Simulation summary

C10H6N2O4 (space group P-1), at a pressure of 4.5 GPa by HSE06+D3(BJ) (remark: doubtful: the cell isn't fully relaxed) => theoretical band gap 2.66 eV
MgCd2Sc6In3 (space group C2/m) by r²SCAN+SOC => theoretical band gap 0.00 eV
Al2CF2 (space group R-3m) by evGW0@r²SCAN => theoretical band gap 3.17 eV
C4O2Se4 (space group P2_1/c), at a pressure of 6 GPa by DD-RSH-CAM+SOC => theoretical band gap 3.56 eV